Calculated properties

Formula, Space group, Theory, Remark, me* [mₑ]
monoclinic SnSi2Ge3N8, Pm, DFT (LDA), -, 0.35
tetragonal Li3GaI4, I4/mmm, DFT (r2SCAN), -, 0.25
monoclinic In3Ga3Sb2As2P2, Cm, HSE12, -, 0.07
hexagonal CsRbLa2O4, P-6m2, DFT (PBEsol), -, 0.63
Pb4CdTe5, Immm, DFT (r2SCAN), -, 0.17
GaAl4N5, I4/m, TPSS, -, 0.46
tetragonal Na2LiNbS4, P-42m, DFT (r2SCAN), -, 1.90
rhombohedral LiAgPb2Br6, R3, SCAN, -, 1.09
cubic K2NbBiO6, Fm-3m, DFT (PBEsol), -, 0.25
KNO2, Amm2, LAK, doubtful, 2.46
monoclinic Li2ZnBr3Cl, Cm, DFT (PBEsol), -, 0.37
cubic CsNa2Sb, Fm-3m, DFT (PBEsol), -, 0.27
rhombohedral Ga2Al2BP5, R3m, mBEEF, -, 0.24
orthorhombic AgCd2InSe2S2, Fmm2, r²SCAN+D3(BJ), -, 0.11
SrAs2Se4, P1, DFT (r2SCAN), -, 0.34
MgHgSi2P4, I-4, DFT (r2SCAN), -, 0.27
triclinic KYIn2I3Cl3, P1, r²SCAN+rVV10, doubtful, 0.67
monoclinic Li2SiSe3, Cc, DFT (r2SCAN), doubtful, 1.24
Cs3KGaI5, P1, DFT (PBEsol), doubtful, 0.74
triclinic NaHHfF6, P1, DFT (r2SCAN), -, 0.64
monoclinic Pb2SnF8, C2/m, DFT (r2SCAN), -, 0.89
tetragonal BaCaMo2O8, I-4, DFT (r2SCAN), doubtful, 2.40
orthorhombic CsKTlTaSe4, I222, DFT (r2SCAN), -, 1.01
triclinic Na2CdZn3AlGaSe8, P1, DFT (r2SCAN), -, 0.17